Compound	Case	Functional	Remark	Peak cross-section of the O K-edge absorption (1st of 3 peaks) [Mb]	Peak cross-section of the O K-edge absorption (2nd of 3 peaks) [Mb]	Peak cross-section of the O K-edge absorption (3rd of 3 peaks) [Mb]
a-InGaZnO4 obtained at a quenching rate of 3 K ps⁻¹	O atom (neighbours Ga at 1.86 Å (which has 4 O), Ga at 1.91 Å (5 O), Zn at 2.00 Å (4 O)), sample 3, generated by quenching, no defect introduced, smeared by 1 eV, energy axis anchored to the peak position measured for ZnO	r²SCAN with a full core hole	not checked against measurements; a learned potential made the glass	1.48	0.65	0.63